Formula, Space group, System, Functional, Remark, Result
anatase O2Ti, -, "Ni_Ti, net spin 0 μB at charge 0 and 1 μB at charge -1", DD-r2SCAN, "the same atoms are lower as another defect; the host also self-traps holes; such barriers missed their lab check, and real ones can be far lower", classical capture barrier from the configuration-coordinate curves (hole capture at charge -1) 0.03 eV; Marcus capture barrier (hole capture at charge -1) 0.02 eV
unpassivated θ-TaN(0001) terminated by Ta, -, "etch step CH3Cl(g) → CH3 (on 3 Ta) + Cl (on 3 Ta) (CH3Cl breaking its C-Cl bond), 0.89 nm² cell", RPBE//r2SCAN+rVV10, "not checked against measurements; its electronic state is in doubt; the surface is metastable, as it has a lower form", activation barrier (from the adsorbed state) 0.09 eV; transition-state energy (relative to the separated reactants) -0.14 eV; reverse barrier 3.00 eV
bare MgO(100), -, "ordered monolayer of the amine C4H11N (R-NH2 → RNH2*, R = butyl), 3.25 molecules per nm², 2 per cell", rev-vdW-DF2, not checked against measurements, "reaction energy per molecule (from the uncoated surface and the gas, negative if favourable) -0.92 eV; reaction energy per area (from the uncoated surface and the gas, negative if favourable) -3.0 eV/nm²"
gas-phase proton-transfer reaction NbHF4 + H2 → NbH2F3 + HF, -, -, CCSD(T)//ωB97X-D3(BJ), "the same calculation in ωB97M-V missed its lab check on activation energies; the saddle lies below the separated products; its basis overbinds saddles with such heavy atoms, so the barrier is probably too low", "activation enthalpy at 298 K (from separated reactants, singlet path) 147.0 kJ/mol"
monoclinic (P21/c) Hf0.5Zr0.5O2 with K on 6.25% of the cation sites and compensating vacancies on 4.69% of the O sites, -, "stress-free, one quasi-random Hf15Zr15K2O61 cell", r2SCAN+rVV10, -, effective coordination number of K 5.2; mean bond length of K 2.544 Å; effective coordination number of Hf 6.5; mean bond length of Hf 2.118 Å; effective coordination number of Zr 6.4; mean bond length of Zr 2.130 Å
"F⁻-mediated aqueous cleavage, with NH4⁺, of the Si-Si bond of SiH2-Si on a cage edge, in a ten-atom silicon cluster model capped with H mimicking a (100) face", -, "3 further explicit waters, etchant at 1 mol/L, its parts already together, associative path", ωB97M-V/C-PCM//B3LYP-D4, this method missed its lab check, Gibbs energy of the product complex relative to the separated reactants (25 °C) -14.4 kJ/mol
adsorbate-free β-Ga2O3(010), -, "Cl atom (bonded to Hf, and to 2 Ga of the surface) of intact adsorbed HfCl4, coverage 0.73 per nm²", PBEsol ΔSCF on r2SCAN+rVV10 geometries, "not checked against measurements; the surface is metastable, as it has a lower form; at best metastable, as a reacted form is lower; a bond of the surface opens", core-level Cl 2p3/2 binding-energy shift (relative to Cl bonded to Hf in gaseous HfCl4) -0.45 eV
"Y2O3(111) (bixbyite, fluorinated, bridging F at 3.1 nm⁻²)", -, "O atom (in C5H7O2; bonded to C, and to 2 Y of the surface) of reacted acetylacetone (enol) (split into C5H7O2 (on Y) and H (on O)), coverage 0.52 per nm²", r2SCAN+rVV10, other products may be lower, bond length O-C 1.29 Å; shortest bond length O-Y (to the surface) 2.55 Å; longest bond length O-Y (to the surface) 2.59 Å; height above the adsorbate-free surface's top heavy atom 0.1 Å
"4H-SiC(0001), with one H on each top Si atom", -, "etch step (*C)2Si(OH)2 + H2O(g) → (*C)Si(OH)3 + *CH (H2O breaking the Si-C back bond; once the site has reacted with 1 H2O), 0.98 nm² cell", r2SCAN+rVV10, on the hexagonally stacked one of this polytype's two terraces, "highest occupied level of the slab (before the step, relative to vacuum) -5.89 eV; lowest unoccupied level of the slab (before the step, relative to vacuum) -3.11 eV; change in the cell's outward dipole (at the transition state, from the surface before the step) 0.00 e Å"
reaction Ti(CH3)2Cp2* → Ti(CH3)2(Cp)* + (Cp)* on Si-terminated C54-TiSi2(111) precovered with 3.9 N(CH3)2 per nm², -, 1.82 nm² cell, harmonic transition-state theory on RPBE//rev-vdW-DF2, "the search may have missed a lower arrangement of the layer; a lower path may have been missed; only an estimate, as no saddle converged; may be too fast, as any rise to the separated fragments isn't counted", "log10 of the reaction probability per collision from the gas (300 °C, if the layer doesn't block it) -30.5"
bare Pt(111) substrate, -, "ordered monolayer of the phosphonic acid C4H11O3P (R-PO(OH)2 → RPO3H* + ½ H2, R = butyl), 3.75 molecules per nm², 1 per cell", BEEF-vdW on rev-vdW-DF2 geometries, not checked against measurements, "reaction energy per molecule (from the uncoated surface and the gas, negative if favourable) -0.57 eV; work function of the uncoated surface 5.92 eV"
HfO4Zr, Pc, "H_i-Sc_Hf pair, polar orthorhombic phase, Hf and Zr in alternate (001) planes, charge -2, atom: Sc with 7 O at 2.13 to 2.41 Å, part of the defect", DFT (r2SCAN), -, Bader charge of Sc (ground state) 2.12 e
adsorbed cyclo[CH(SiCl)CHCHCHCH] on ScSi(010) with Sc/Si termination (lattice axes ordered c < a < b), -, -, rev-vdW-DF2, "some starts fell apart, so it may be short-lived", shortest bond from adsorbate C to surface Sc 2.58 Å; shortest bond from adsorbate H to surface Sc 2.23 Å
gaseous GeCl2(PH3), -, name: dichloro(phosphine)germanium, binary-encounter-Bethe (BEB) theory on Hartree-Fock orbitals with an ωB97M-V threshold, this method missed its lab check, peak total electron-impact ionization cross section 14.6 Å²
amorphous Ga-Zn mixed oxide with a molar Ga-to-Zn ratio of 1:2, -, "O atom (of a hydroxyl; neighbours Ga at 1.94 Å (which has 5 O), Ga at 2.03 Å (6 O), Zn at 2.10 Å (4 O); H at 0.973 Å; 0.97 Å from the defect) at interstitial H (charge +1; as a hydroxyl; nearest metals Ga at 2.5 Å, Zn at 2.6 Å, Zn at 2.7 Å, Ga at 2.8 Å and Zn at 3.0 Å), 1 eV broadening, energy scale calibrated to ZnO's measured peak", LAK with a full core hole on r2SCAN geometries, not checked against measurements; a learned potential made the glass; includes a lasting rearrangement of the glass, peak cross-section of the O K-edge absorption (1st of 3 peaks) 1.41 Mb; peak cross-section of the O K-edge absorption (2nd of 3 peaks) 0.71 Mb; peak cross-section of the O K-edge absorption (3rd of 3 peaks) 0.64 Mb
clean (110) surface of tungsten, -, "one impact of a neutral 35 eV Ar atom, incident along the normal, aimed at a point 0.1 Å from the middle of the widest gap between the top atoms, on a line that passes 1.57 Å from W at the top and 1.73 Å from W at the top, slab at 0 K, at the moment of the greatest force on the projectile", r2SCAN+rVV10 on r2SCAN geometries, "not checked against measurements; one trajectory, not a mean", potential energy (relative to the slab at rest and the projectile far away) 15.93 eV